First-principles data

[r2SCAN] Ca4Mn3Zn (Pmm2), at 4.5 GPa: calculated E_gap = 0.0 eV
[HSE06] MgHf2N (C2/m, No. 12): calculated E_gap = 0.0 eV
[TPSSh] Lu2S2Te (Immm): calculated E_gap = 2.4 eV
[MS1] Co2Ni3Cu2Al7 (Amm2, No. 38): calculated E_gap = 0.0 eV